Simulation summary

crystal; space group; system; method; calculated energy gap [eV]
H6 Na2 Pd1(1 1 1) slab; Fm-3m; 16.7 Å thick; HSE12s; 4.1
Al5 La1 Ni2(0 1 0) slab; Immm; 14.0 Å thick; GGA-PBEsol; 0.0
Pd1 Sr2(0 0 1) slab; Pnma; 4.8 Å thick; HSE; 0.0
Pb4 S4 Sn1 Te1(11-20) slab; R3m; 4.2 Å thick; WC; 1.3
Br4 Ca1 Tl2(1 0 0) slab; C2/m; 18.3 Å thick; HSE; 4.3
Au1 Cu2 Sn3(10-10) slab; P-3m1; 3.6 Å thick; GGA-PBEsol; 0.0
Co4 Ni8 Pt1(1 1 0) slab; C2/m; 9.6 Å thick; HSE; 0.0
K1 Nd1 S2; R-3m; -; r²SCAN; 1.3